Calculated properties

H/NiSi(010), MnP-type substrate, one adsorbed H atom per cell, 114 Å² surface supercell | r2SCAN + Boltzmann transport (remark: this method missed its lab check on pure metals) | diffusivity of surface scattering, 1 - p (0 if perfectly specular) 0.624 | resistivity size-effect coefficient per surface, Δρ × t, thick-film limit, average over current directions 13.54 μΩ cm nm | (ρ_film − ρ_0)·t/2 for a thick film with two identical surfaces, j ∥ [100] 10.19 μΩ cm nm | (ρ_film − ρ_0)·t/2 for a thick film with two identical surfaces, j ∥ [001] 16.88 μΩ cm nm | diffuse scattering cross section per defect 26.3 Å² | Δ(ρd) at 1 defect/nm², relative to the clean surface 5.71 μΩ cm nm
CsCl-type RuAl(110) roughened by a half-monolayer strip of its own atoms between two straight steps, step separation ~12.7 Å, 76 Å² surface supercell | r2SCAN + Boltzmann transport (remark: this method missed its lab check on pure metals) | diffusivity of surface scattering, 1 - p (0 if perfectly specular) 0.640 | resistivity size-effect coefficient per surface, Δρ × t, thick-film limit, average over current directions 6.98 μΩ cm nm | per-surface coefficient of the 1/thickness term in thick-film resistivity along [001], parallel to the step edges 1.24 μΩ cm nm | excess resistivity–thickness product per surface in the thick-film limit, with current along [1-10] normal to the step edges 12.76 μΩ cm nm
fluorite AuAl2(110) with a flat, clean surface, primitive surface cell | r2SCAN + Boltzmann transport (remark: this method missed its lab check on pure metals; the bare face reconstructs in a wider cell) | diffusivity of surface scattering, 1 - p (0 if perfectly specular) 0.237 | resistivity size-effect coefficient per surface, Δρ × t, thick-film limit, average over current directions 4.21 μΩ cm nm | (ρ_film − ρ_0)·t/2 for a thick film with two identical surfaces, j ∥ [1-10] 2.77 μΩ cm nm | (ρ_film − ρ_0)·t/2 for a thick film with two identical surfaces, j ∥ [001] 5.65 μΩ cm nm | diffuse scattering fraction 1 - p before relaxation (0 for specular scattering) 0.221 | resistivity increase due to surface scattering times film thickness, per surface, for thick films with specularity set to zero 17.76 μΩ cm nm
Al-terminated θ-CuAl2(001) roughened by a half-monolayer strip of its own atoms between two straight steps, step separation ~12.0 Å, 144 Å² surface supercell | LAK + Boltzmann transport (remark: the same calculation in r2SCAN missed its lab check on pure metals) | diffusivity of surface scattering, 1 - p (0 if perfectly specular) 0.693 | resistivity size-effect coefficient per surface, Δρ × t, thick-film limit, average over current directions 14.02 μΩ cm nm | per-surface coefficient of the 1/thickness term in thick-film resistivity along [010], parallel to the step edges 11.60 μΩ cm nm | excess resistivity–thickness product per surface in the thick-film limit, with current along [100] normal to the step edges 16.37 μΩ cm nm
bcc Mo(211) under a thin melt-quenched Ru layer, layer areal density 33 atoms/nm², average of 2 samples, 146 Å² in-plane cell | LAK + Boltzmann transport (remark: the same calculation in r2SCAN missed its lab check; a learned potential made the layer; so thin a layer can crystallize, which makes the result depend on the cell; the samples are probably one ordered structure) | diffusivity of surface scattering, 1 - p (0 if perfectly specular) 0.633 | resistivity size-effect coefficient per surface, Δρ × t, thick-film limit, average over current directions 7.50 μΩ cm nm | (ρ_film − ρ_0)·t/2 for a thick film with two identical surfaces, j ∥ [1-1-1] 6.76 μΩ cm nm | (ρ_film − ρ_0)·t/2 for a thick film with two identical surfaces, j ∥ [01-1] 8.25 μΩ cm nm
Al-terminated R-3c Al5Mo(0001) with a flat, clean surface, primitive surface cell | PBEsol + Boltzmann transport (remark: the same calculation in r2SCAN missed its lab check on pure metals) | diffusivity of surface scattering, 1 - p (0 if perfectly specular) 0.419 | surface-scattering contribution to the resistivity–thickness product per surface, thick-film limit 19.85 μΩ cm nm | diffuse scattering fraction 1 - p before relaxation (0 for specular scattering) 0.433 | resistivity increase due to surface scattering times film thickness, per surface, for thick films with specularity set to zero 47.42 μΩ cm nm
carbon adsorption system on bcc molybdenum (110) with one adsorbed atom per cell, 112 Å² surface supercell | PBEsol + Boltzmann transport (remark: the same calculation in r2SCAN missed its lab check) | diffusivity of surface scattering, 1 - p (0 if perfectly specular) 0.388 | resistivity size-effect coefficient per surface, Δρ × t, thick-film limit, average over current directions 3.98 μΩ cm nm | (ρ_film − ρ_0)·t/2 for a thick film with two identical surfaces, j ∥ [001] 4.81 μΩ cm nm | (ρ_film − ρ_0)·t/2 for a thick film with two identical surfaces, j ∥ [1-10] 3.14 μΩ cm nm | diffuse scattering cross section per defect 31.4 Å² | Δ(ρd) at 1 defect/nm², relative to the clean surface 3.22 μΩ cm nm
bcc W(100) with an ordered adlayer of one O atom per primitive surface cell, primitive 2D unit cell of the surface | PBEsol + Boltzmann transport (remark: the same calculation in r2SCAN missed its lab check; the bare face reconstructs in a wider cell; the layer's order was imposed; the layer has no moiré or disorder to scatter from) | diffusivity of surface scattering, 1 - p (0 if perfectly specular) 0.324 | surface-scattering contribution to the resistivity–thickness product per surface, thick-film limit 5.61 μΩ cm nm
fcc Al(100) substrate with a thin melt-and-quench Al2O3 coating, layer areal density 51 atoms/nm², average of 2 samples, 128 Å² in-plane cell | r2SCAN + Boltzmann transport (remark: this method missed its lab check; a learned potential made the layer) | diffusivity of surface scattering, 1 - p (0 if perfectly specular) 0.746 | surface-scattering contribution to the resistivity–thickness product per surface, thick-film limit 8.44 μΩ cm nm
fcc Ir(110) with a single O adatom per supercell, 125 Å² surface supercell | PBEsol+SOC + Boltzmann transport (remark: the same calculation in r2SCAN missed its lab check) | diffusivity of surface scattering, 1 - p (0 if perfectly specular) 0.555 | resistivity size-effect coefficient per surface, Δρ × t, thick-film limit, average over current directions 4.08 μΩ cm nm | (ρ_film − ρ_0)·t/2 for a thick film with two identical surfaces, j ∥ [1-10] 3.32 μΩ cm nm | (ρ_film − ρ_0)·t/2 for a thick film with two identical surfaces, j ∥ [001] 4.83 μΩ cm nm | diffuse scattering cross section per defect 14.9 Å² | Δ(ρd) at 1 defect/nm², relative to the clean surface 1.09 μΩ cm nm
Pd/Si-terminated Fe2P-type Pd2Si(0001) with a flat, clean surface, cut with its top layer 1.75 Å above the next (Pd/Si) layer, termination variant 1, 145 Å² surface cell | LAK + Boltzmann transport (remark: the same calculation in r2SCAN missed its lab check on pure metals) | diffusivity of surface scattering, 1 - p (0 if perfectly specular) 0.058 | surface-scattering contribution to the resistivity–thickness product per surface, thick-film limit 2.81 μΩ cm nm | diffuse scattering fraction 1 - p before relaxation (0 for specular scattering) 0.100 | resistivity increase due to surface scattering times film thickness, per surface, for thick films with specularity set to zero 48.09 μΩ cm nm
Al-terminated CsCl-type NiAl(100) roughened by a two-layer-high mound of about one monolayer of its own atoms, 131 Å² surface supercell | LAK + Boltzmann transport (remark: the same calculation in r2SCAN missed its lab check on pure metals) | diffusivity of surface scattering, 1 - p (0 if perfectly specular) 0.849 | surface-scattering contribution to the resistivity–thickness product per surface, thick-film limit 9.58 μΩ cm nm
fcc Ir(111) substrate with a thin melt-and-quench SiC coating, layer areal density 45 atoms/nm², average of 2 samples, 102 Å² in-plane cell | LAK + Boltzmann transport (remark: the same calculation in r2SCAN missed its lab check; a learned potential made the layer) | diffusivity of surface scattering, 1 - p (0 if perfectly specular) 0.736 | surface-scattering contribution to the resistivity–thickness product per surface, thick-film limit 4.35 μΩ cm nm
fcc Cu(111) with one adsorbed Cl atom per cell, 89 Å² surface cell | r2SCAN + Boltzmann transport (remark: this method missed its lab check) | diffusivity of surface scattering, 1 - p (0 if perfectly specular) 0.329 | surface-scattering contribution to the resistivity–thickness product per surface, thick-film limit 3.83 μΩ cm nm | diffuse scattering cross section per defect 11.5 Å² | Δ(ρd) at 1 defect/nm², relative to the clean surface 1.34 μΩ cm nm
Al-terminated θ-CuAl2(110) under a graphene monolayer, cut with its top layer 1.35 Å above the next (Al) layer, termination variant 1, 163 Å² surface cell | r2SCAN + Boltzmann transport (remark: this method missed its lab check on pure metals) | diffusivity of surface scattering, 1 - p (0 if perfectly specular) 0.385 | resistivity size-effect coefficient per surface, Δρ × t, thick-film limit, average over current directions 5.04 μΩ cm nm | (ρ_film − ρ_0)·t/2 for a thick film with two identical surfaces, j ∥ [001] 4.08 μΩ cm nm | (ρ_film − ρ_0)·t/2 for a thick film with two identical surfaces, j ∥ [1-10] 6.02 μΩ cm nm
fluorite PtAl2(110) with a flat, clean surface, primitive 2D unit cell of the surface | PBEsol+SOC + Boltzmann transport (remark: the same calculation in r2SCAN missed its lab check on pure metals) | diffusivity of surface scattering, 1 - p (0 if perfectly specular) 0.344 | resistivity size-effect coefficient per surface, Δρ × t, thick-film limit, average over current directions 5.31 μΩ cm nm | (ρ_film − ρ_0)·t/2 for a thick film with two identical surfaces, j ∥ [1-10] 3.94 μΩ cm nm | (ρ_film − ρ_0)·t/2 for a thick film with two identical surfaces, j ∥ [001] 6.66 μΩ cm nm | diffuse scattering fraction 1 - p before relaxation (0 for specular scattering) 0.280 | resistivity increase due to surface scattering times film thickness, per surface, for thick films with specularity set to zero 15.44 μΩ cm nm